Crystal, Space group, Method, Result
GaCa, Cmcm, r2SCAN meta-GGA, share of sunlight that a flat surface absorbs 41 %; plasmonic quality −ε1/ε2 at 555 nm 0.36; reflectance at 555 nm 54 %; transmittance of daylight through a film 10 nm thick 33 %; contrast of the reflectance between polarisations at 555 nm 7 points; ratio of the second-greatest to the greatest of the three principal plasma energies 0.46
Mg2CuLiN2, R3m, r2SCAN meta-GGA, formation energy -0.43 eV per atom
HfCaSiO5, C2/c, "r²SCAN, of the electrons alone, at long wavelengths", refractive index 1.828; birefringence 0.067
Ti5Hf2ScN8, I4/mmm, DFT (PBEsol), volume 10.1 Å³ per atom